DFT results

tetragonal (P42/nmc) HfO2 with Mg on 3.12% of the cation sites and compensating vacancies on 1.56% of the O sites, clamped to the polar phase's (001) plane at -1% biaxial strain, in its own lowest orientation, one quasi-random Hf31MgO63 cell by LDA (remark: the same calculation in r2SCAN+rVV10 missed its lab check; the tetragonal cell is distorted, and is tetragonal only on average) → direction-averaged clamped-strain static permittivity 26.5, static permittivity normal to the film at fixed strain, with its fourfold axis in the film's plane 30.7, smallest principal component of the clamped static dielectric tensor 20.9, intermediate principal component of the static permittivity tensor (clamped) 25.0, largest eigenvalue of the static dielectric tensor at fixed strain 33.8
polar orthorhombic HfO2 (No. 29) with 3.12% of the anions replaced by N and 1.56% of the O sites vacant to balance charge, epitaxial (111) film, in-plane biaxial strain of 0%, Hf32O61N2 supercell by r2SCAN (remark: not checked against measurements) → direction-averaged clamped-strain static permittivity 21.5, static dielectric constant perpendicular to the film plane at constant strain 21.4, mean optical dielectric constant 4.78, static dielectric constant along the long a axis at fixed strain 19.4, static dielectric tensor component ε22 at constant strain 22.8, low-frequency dielectric constant along [001], the polar axis, at constant strain 22.4
rutile TiO2 with 1 Ti replaced by Gd and 1 O by F in a supercell of 8 formula units, lowest in energy of the configurations sampled, zero-stress P1 structure, undistorted rutile axes a ≤ b, monodomain at 0 K with strain held fixed by PBEsol (remark: the same calculation in r2SCAN+rVV10 missed its lab check; the cell is polar, so this may be a frozen ferroelectric's response; undoped rutile TiO2 comes out much too soft) → mean static dielectric constant ε0 42.2, static dielectric constant ε0 in the a direction 36.1, zero-frequency dielectric constant for E ∥ b 38.9, εc(0) 51.6
monoclinic (P21/c) ZrO2 with Ge on 6.25% of the cation sites and uncompensated vacancies on 1.56% of the O sites, stress-free, one quasi-random Zr30Ge2O63 cell by LDA (remark: not checked against measurements) → direction-averaged clamped-strain static permittivity 19.4, mean optical dielectric constant 5.34, smallest principal component of the clamped static dielectric tensor 16.4, intermediate principal component of the static permittivity tensor (clamped) 19.9, largest eigenvalue of the static dielectric tensor at fixed strain 21.9
Sc-substituted m-phase ZrO2 (P21/c) with a Sc cation fraction of 12.5% and a compensating O-vacancy fraction of 3.12%, fully relaxed, single Zr28Sc4O62 SQS by LDA → direction-averaged clamped-strain static permittivity 18.7, smallest principal component of the clamped static dielectric tensor 16.0, intermediate principal component of the static permittivity tensor (clamped) 19.5, largest eigenvalue of the static dielectric tensor at fixed strain 20.6
(Al, Ta) co-doped rutile TiO2 with 1 Al and 1 Ta on Ti sites in 8 formula units, most stable configuration found, pseudomorphic (110) film on MoO2, Cm symmetry, parent rutile axes a ≤ b, monodomain, 0 K, fixed strain by PBEsol (remark: the same calculation in r2SCAN+rVV10 missed its lab check; for one orientation of the dopants; the cell is polar, so this may be a frozen ferroelectric's response; undoped rutile TiO2 comes out much too soft) → mean static dielectric constant ε0 75.8, zero-frequency dielectric constant for E ⊥ film plane 115, static dielectric constant ε0 in the a direction 77.2, zero-frequency dielectric constant for E ∥ b 77.2, εc(0) 73.1
anatase cell of 8 TiO2 units with indium replacing 1 of the titanium atoms and 1 Li in the interstices, energetically preferred among the configurations studied, no residual stress, space group No. 8 (Cm), a ≤ b (ideal anatase host axes), monodomain at 0 K with strain held fixed by LDA (remark: the same calculation in r2SCAN+rVV10 missed its lab check; functionals disagree over twofold along one direction) → mean static dielectric constant ε0 60.5, static dielectric constant ε0 in the a direction 64.5, zero-frequency dielectric constant for E ∥ b 91.5, εc(0) 25.6
a (101) superlattice of rutile TiO2 and GeO2, 1 and 1 cation planes in turn, stress-free, space group P21/c, the ideal rutile cell's axes, single domain at 0 K and fixed strain by PBEsol (remark: the same calculation in r2SCAN+rVV10 missed its lab check; a very soft mode makes the permittivity uncertain normal to the layers; undoped rutile TiO2 comes out much too soft) → mean static dielectric constant ε0 580, out-of-plane εs 111, static dielectric constant ε0 in the a direction 810, zero-frequency dielectric constant for E ∥ b 830, εc(0) 102
m-HfO2 (P21/c) with 12.5 cat.% Ce clustered on adjacent cation sites, σ = 0, Hf28Ce4O64 supercell by PBEsol → direction-averaged clamped-strain static permittivity 20.3, smallest principal component of the clamped static dielectric tensor 17.1, intermediate principal component of the static permittivity tensor (clamped) 20.6, largest eigenvalue of the static dielectric tensor at fixed strain 23.1
polar orthorhombic (Pca21) HfO2 with Cd on 3.12% of the cation sites and compensating vacancies on 1.56% of the O sites, stress-free, one quasi-random Hf31CdO63 cell by r2SCAN → direction-averaged clamped-strain static permittivity 21.4, static dielectric constant along the long a axis at fixed strain 19.2, static dielectric tensor component ε22 at constant strain 22.9, low-frequency dielectric constant along [001], the polar axis, at constant strain 22.2
O-deficient monoclinic HfO2 (P21/c) with 4.69% of O sites vacant and uncompensated, σ = 0, Hf32O61 supercell by r2SCAN+rVV10 (remark: not checked against measurements) → direction-averaged clamped-strain static permittivity 17.7, mean optical dielectric constant 5.18, smallest principal component of the clamped static dielectric tensor 14.4, intermediate principal component of the static permittivity tensor (clamped) 18.4, largest eigenvalue of the static dielectric tensor at fixed strain 20.2
a (111) superlattice of rock-salt MgO and BeO, 3 and 1 cation planes in turn, stress-free, space group C2/m, pseudocubic axes a ≤ b ≤ c, single domain at 0 K and fixed strain by r2SCAN+rVV10 with PBEsol's Born charges and ε∞ (remark: not checked against measurements; the rock-salt cell is probably only metastable; r2SCAN+rVV10 misses the rise in permittivity seen in real (Be,Mg)O films) → mean static dielectric constant ε0 10.9, out-of-plane εs 10.9, static dielectric constant ε0 in the a direction 8.43, zero-frequency dielectric constant for E ∥ b 12.1, εc(0) 12.1
Mn-substituted m-phase HfO2 (P21/c) with a Mn cation fraction of 6.25% and a compensating O-vacancy fraction of 3.12%, fully relaxed, single Hf30Mn2O62 SQS by HSE06 → direction-averaged clamped-strain static permittivity 16.6, smallest principal component of the clamped static dielectric tensor 14.5, intermediate principal component of the static permittivity tensor (clamped) 17.2, largest eigenvalue of the static dielectric tensor at fixed strain 18.1
ferroelectric orthorhombic (Pca2_1) Hf0.5Zr0.5O2 with 1.56% uncompensated oxygen vacancies (per O site), (111) film, equibiaxial strain 0%, one SQS realization, cell contents Hf16Zr16O63 by r2SCAN (remark: not checked against measurements) → direction-averaged clamped-strain static permittivity 23.7, static dielectric constant perpendicular to the film plane at constant strain 23.9, mean optical dielectric constant 5.07, static dielectric constant along the long a axis at fixed strain 20.7, static dielectric tensor component ε22 at constant strain 25.7, low-frequency dielectric constant along [001], the polar axis, at constant strain 24.6
Er-doped polar orthorhombic HfO2 (Pca2₁) with Er on 12.5% of cation sites and charge-compensating vacancies on 3.12% of O sites, fully relaxed, single Hf28Er4O62 SQS by r2SCAN+rVV10 → direction-averaged clamped-strain static permittivity 21.9, static dielectric constant along the long a axis at fixed strain 19.0, static dielectric tensor component ε22 at constant strain 22.0, low-frequency dielectric constant along [001], the polar axis, at constant strain 24.7
germanium-doped ZrO2, monoclinic P21/c polymorph, 6.25% cation-site doping, epitaxially strained to the (111) plane of the polar phase at +2% biaxial strain, in its own lowest-energy orientation, single Zr30Ge2O64 SQS by LDA (remark: not checked against measurements) → direction-averaged clamped-strain static permittivity 20.8, zero-frequency out-of-plane permittivity, strain-clamped, with long axis roughly 55° and twofold axis roughly 55° from the film normal and the normal in the obtuse monoclinic angle 21.2, mean optical dielectric constant 5.44, smallest principal component of the clamped static dielectric tensor 17.5, intermediate principal component of the static permittivity tensor (clamped) 21.9, largest eigenvalue of the static dielectric tensor at fixed strain 23.0
polar orthorhombic (Pca21) ZrO2 with Al on 3.12% of the cation sites, Sc on 3.12% of the cation sites and compensating vacancies on 1.56% of the O sites, stress-free, one quasi-random Zr30AlScO63 cell by HSE06 → direction-averaged clamped-strain static permittivity 25.3, static dielectric constant along the long a axis at fixed strain 21.2, static dielectric tensor component ε22 at constant strain 26.1, low-frequency dielectric constant along [001], the polar axis, at constant strain 28.5
rutile TiO2, (001) film at +0.5% biaxial strain, space group I212121, the ideal rutile cell's axes a ≤ b, single domain at 0 K and fixed strain by PBEsol (remark: the same calculation in r2SCAN+rVV10 missed its lab check; its symmetry isn't settled; undoped rutile TiO2 comes out much too soft) → mean static dielectric constant ε0 380, zero-frequency dielectric constant for E ⊥ film plane 690, static dielectric constant ε0 in the a direction 228, zero-frequency dielectric constant for E ∥ b 228, εc(0) 690
polar o-HfO2 with 6.25% of the cations replaced by Ti, fully relaxed, single Hf30Ti2O64 SQS by HSE06 → direction-averaged clamped-strain static permittivity 23.2, static dielectric constant along the long a axis at fixed strain 20.1, static dielectric tensor component ε22 at constant strain 25.0, low-frequency dielectric constant along [001], the polar axis, at constant strain 24.6
polar orthorhombic (Pca21) Hf0.5Zr0.5O2 with Ta on 3.12% of the cation sites and N on 1.56% of the anion sites, stress-free, one quasi-random Zr16Hf15TaO63N cell by r2SCAN → direction-averaged clamped-strain static permittivity 24.1, static dielectric constant along the long a axis at fixed strain 20.7, static dielectric tensor component ε22 at constant strain 26.2, low-frequency dielectric constant along [001], the polar axis, at constant strain 25.5
O-deficient monoclinic HfO2 (P21/c) with 3.12% of O sites vacant and uncompensated, Hf32O62 supercell in its lowest-energy orientation, clamped to the -2% biaxially strained (001) plane of the polar phase by r2SCAN+rVV10 (remark: not checked against measurements) → direction-averaged clamped-strain static permittivity 16.9, static κ normal to the film at fixed strain, long axis out-of-plane, 2-fold axis in-plane 14.5, mean optical dielectric constant 5.04, smallest principal component of the clamped static dielectric tensor 14.1, intermediate principal component of the static permittivity tensor (clamped) 17.8, largest eigenvalue of the static dielectric tensor at fixed strain 18.6
polar orthorhombic (Pca21) Hf0.5Zr0.5O2 with Ca on 3.12% of the cation sites and compensating vacancies on 1.56% of the O sites, (001) film at -3% biaxial strain, one quasi-random Zr16Hf15CaO63 cell by PBEsol (remark: not checked against measurements) → direction-averaged clamped-strain static permittivity 22.5, static dielectric constant perpendicular to the film plane at constant strain 25.3, mean optical dielectric constant 5.29, static dielectric constant along the long a axis at fixed strain 19.3, static dielectric tensor component ε22 at constant strain 22.9, low-frequency dielectric constant along [001], the polar axis, at constant strain 25.3
Sc/F co-substituted polar orthorhombic HfO2, Sc at 12.5% of the cation sublattice and F at 6.25% of the anion sublattice, fully relaxed, single Hf28Sc4O60F4 SQS by HSE06 → direction-averaged clamped-strain static permittivity 19.8, static dielectric constant along the long a axis at fixed strain 17.8, static dielectric tensor component ε22 at constant strain 20.5, low-frequency dielectric constant along [001], the polar axis, at constant strain 21.3
Ga-doped polar orthorhombic ZrO2 (Pca2₁) with Ga on 6.25% of cation sites and charge-compensating vacancies on 1.56% of O sites, (001) film, equibiaxial strain -3%, one SQS realization, cell contents Zr30Ga2O63 by r2SCAN+rVV10 (remark: not checked against measurements) → direction-averaged clamped-strain static permittivity 25.8, static dielectric constant perpendicular to the film plane at constant strain 33.6, mean optical dielectric constant 5.01, static dielectric constant along the long a axis at fixed strain 19.9, static dielectric tensor component ε22 at constant strain 23.9, low-frequency dielectric constant along [001], the polar axis, at constant strain 33.6